First-principles data

Calculations on orthorhombic Ag<sub>2</sub>Cd<sub>6</sub>SrZn<sub>2</sub> [Amm2] with DFT (r2SCAN) (remark: doubtful) yield a mixing energy relative to SrCd<sub>6</sub>Zn<sub>4</sub> and SrCd<sub>6</sub>Ag<sub>4</sub> in the P-6m2 structure of 2.871 meV/atom.